DFT results

compound & functional & remark & reaction energy for separately adsorbed reactants and products [eV] \\
\hline
H-transfer step from adsorbed CHC(O)O to the Ir(100) surface, CHC(O)O* → CC(O)O* + H* & optB88-vdW//rev-vdW-DF2 & not checked against measurements & 0.33 \\